When 1T'-TaTe2 (C2/m) is calculated with r2SCAN+D4, the heat of formation is -0.43 eV/atom.
When NaBaMg2Cl7 (sodium barium magnesium chloride) (Imma) is calculated with r2SCAN+rVV10, the average volume per atom is 25.0 Å³/atom.
We ran GGA-PBEsol on La4CuGaAs2F2 (P63/mmc) and found that its heat of formation is -1.84 eV/atom.
We ran r²SCAN on the Y-Ag-Bi compound Y5Ag2Bi (I4/mcm) and found that its crystal density is 6.57 g/cm^3, its energy relative to competing phases is 10 meV atom⁻¹, its cohesive energy per atom is 4.02 eV/atom and its total DOS at the Fermi energy is 0.90 per eV per atom.
We ran the study of a defect in DD-RSH-CAM (with r2SCAN's lattice and size correction) on interstitial H in Li2CdGeO4 (I-42m) and found that its depth of the hydrogen interstitial donor level below the conduction band edge, from DD-RSH-CAM is 0.48 eV, its acceptor charge transition level (CTL) of the defect above E_V in DD-RSH-CAM is 5.29 eV, its depth of the deepest CTL from the closest band edge (DD-RSH-CAM functional) is 0.48 eV and its DD-RSH-CAM formation energy of H_i⁺ at the VBM referenced to H2 gas is -3.02 eV.
We ran the study of adsorption in HSE06+D4 (starting from r2SCAN+rVV10's structures) on a (112)-oriented surface of MoRe2As7 (molybdenum rhenium arsenide) (I4/mmm) and found that its H adsorption energy (HSE06+D4) is -0.46 eV.
When Rb7LiHf22Te48 (rubidium lithium hafnium telluride) (P1) is calculated with r2SCAN+rVV10, the heat of formation is -1.01 eV/atom.
We ran r²SCAN on NbB3O7 (Cmm2) and found that its heat of formation is -2.54 eV/atom.
When KZr8N4Te8 (R-3m) is calculated with r²SCAN, the average volume per atom is 25.5 Å³/atom.
When Cs6InGaNb8W8O48 (P1) is calculated with r2SCAN+U, the magnetization M is 0.00 μB per atom.
We ran r²SCAN on Sc3SiTe2 (C2/m) and found that its bulk modulus K is 70 GPa.
We ran r²SCAN on the (001) surface of CsCa3O (Amm2) and found that its surface energy is 0.08 J m-2.